Calculated properties

Task: estimate the r²SCAN result for CaCeReH6 (F-43m).
Answer: net magnetic moment μ 0.11 μB per atom

Task: estimate the r²SCAN result for tetragonal LiCaPaF8 (I-4, tetragonal).
Answer: formation energy relative to the convex hull 0.0 meV atom⁻¹, E_coh per atom 5.50 eV/atom, crystal density 4.74 g/cc and formation energy with SOC -3.961 eV/atom

Q: What does r²SCAN give for rhombohedral Sc4PdAgGa2 (R-3m, rhombohedral)?
A: The lightness (L*) is 71, the CIE a* is 0.00, the b* value is 4 and the chroma in the CIE L*a*b* colour space is 4.

Q: What does r²SCAN give for tetragonal RhPt2Zn (P4/mmm, tetragonal)?
A: The minimum Pt–Zn interatomic distance is 2.68 angstrom and the minimum Rh–Pt interatomic distance is 2.76 angstrom.